crystal & symmetry & functional & net spin moment [μB/atom] \\
\hline
cubic Li₂ScPb intermetallic & Fm3̄m, no. 225 & r²SCAN & 0.00 \\